First-principles data

[r2SCAN meta-GGA] ZrAu4 (space group No. 87): energy of formation = -0.45 eV per atom
[SevenNet-l3i5 (machine-learned potential)] NbNi3 (space group No. 166): elastic Debye temperature = 319.8 K
[HSE06 hybrid DFT] NaCl (space group No. 160), biaxially strained by -1.5% in the (11-20) plane: calculated band gap = 6.20 eV [experimental value: unstrained NaCl (Fm-3m): band gap 8.7 eV (single crystal, direct)]
[WC] MgPb2ZnS4 (space group I-4): calculated smallest direct gap = 1.685 eV
[RPA@r²SCAN] Sc2TeS (space group No. 123): energy of formation = -1.49 eV per atom
[r2SCAN meta-GGA] Cd6SnS3Se4 (space group No. 8), biaxially strained by +2% in the (001) plane: volume = 22.9 Å³ per atom
[SevenNet-l3i5 (machine-learned potential)] Rh2Ni7 (space group No. 69): energy of formation = 0.04 eV per atom
[DFT (PBEsol)] LaMnNP (space group No. 129): elastic constant C13 = 111.4 GPa, elastic constant C33 = 279.6 GPa, elastic constant C44 = 86.23 GPa, largest spin moment on one atom = 1.444 μB, magnetocrystalline anisotropy (positive for an easy axis) = 0.109 meV/atom, magnetocrystalline anisotropy per volume (positive for an easy axis) = 1.206 MJ/m³
[DFT (PBEsol)] Ca3PbSn2O9 (space group No. 164): mean electron mass = 0.16 electron masses
[r²SCAN+D3(BJ)] HfSn2S6 (space group C2/m): density = 4.905 g/cm³, mean distance to the nearest neighbour = 2.550 Å, lattice constant a = 13.39 Å, lattice constant b = 3.640 Å, lattice constant c = 8.758 Å, β of the conventional cell = 105.3 °
[SevenNet-0 (machine-learned potential)] La4Ni8AgPdSb6 (space group No. 121): lowest optical phonon at the zone centre (negative if imaginary) = -28.07 cm⁻¹
[r2SCAN meta-GGA] RuCrP2 (space group No. 26): energy of formation = -0.48 eV per atom
[DFT (PBEsol)] Ti3Co5 (space group No. 65), ε_[001] = +1%, uniaxial: density of states within about 0.2 eV of the Fermi level = 0.660 states/eV per atom, spin polarisation near the Fermi level = -17.42 %, largest spin moment on one atom = 0.457 μB, energy relative to the unstrained cell = 0.563 meV/atom, uniaxial stress, positive in tension = 2.019 GPa
[mBEEF] VPt2Al4 (space group No. 166) (remark: not the ground state): net moment = 0.00 μB per atom
[HSE06 hybrid DFT] Cd4HgSe2Te3 (space group No. 160), uniaxial [11-20] strain of +3.6%, laterally clamped: calculated smallest direct gap = 0.625 eV, energy relative to the unstrained cell = 8.066 meV/atom, uniaxial stress, positive in tension = 2.321 GPa
[r2SCAN meta-GGA] Ba6Mn2N6O (space group No. 148): lowest optical phonon at the zone centre (negative if imaginary) = -242.7 cm⁻¹
[DFT (PBEsol)] Nb2FeIr (space group No. 123) (remark: without LO-TO splitting): top optical phonon = 263 cm⁻¹
[MACE-MPA-0 (machine-learned potential)] Mo2PtS6 (space group No. 164) (remark: doubtful: it includes the strain energy of another functional's geometry): energy of formation = -0.43 eV per atom
[DFT (PBEsol)] Ba2CuO2ClBr (space group No. 107): volume = 20.3 Å³ per atom
[HSE06 hybrid DFT] VPO5 (space group No. 129), P4/n before relaxation (remark: doubtful: it relaxed to a cell whose proportions differ from the given one's by over 8%): energy of formation = -2.37 eV per atom [experimental value: VPO5 (phase not stated): formation enthalpy -1658.5 kJ/mol (298 K)]
[SevenNet-0 (machine-learned potential)] Ag2AlBiO4 (space group P2/m): lowest optical phonon at the zone centre (negative if imaginary) = 50.56 cm⁻¹
[rev-vdW-DF2] Bi6S2Te7 (space group C2/m) (remark: doubtful: the gap is so narrow that the bands may be inverted): mean electron mass = 0.14 electron masses
[DFT-LDA] InMnVF6 (space group No. 149): net moment = 0.78 μB per atom
[PBEsol+DMFT] VGa (space group No. 63): largest lasting moment of a d shell in the paramagnet = 0.269 μB, largest instantaneous moment of a d shell = 1.945 μB, mass enhancement of the quasiparticles = 1.360